Computed values

InAl7N8 in Cm, Ba replacing Al, ordered alloy, Wyckoff position 2a, coordinated by 4 N at an average distance of 1.91 Å by HSE06 hybrid DFT => distance from the Ba atom to its nearest neighbour, N (charge +2) 2.40 Å, displacement of the Ba atom from the lattice site (charge +2) 0.10 Å, distance from the Ba atom to its nearest neighbour, N (charge 0) 2.41 Å, displacement of the Ba atom from the lattice site (charge 0) 0.16 Å, distance from the Ba atom to its nearest neighbour, N (charge -1) 2.41 Å, displacement of the Ba atom from the lattice site (charge -1) 0.12 Å